## Nb(CH3)3Cl2* → Nb(CH3)2Cl2* + CH3* on Si-terminated NbSi2(10-12)
harmonic transition-state theory on RPBE//rev-vdW-DF2 results
remark: the surface itself rearranges
log10 of the reverse rate coefficient in s⁻¹ per surface site at 300 °C, for unit coverages of the reacting species: -3.3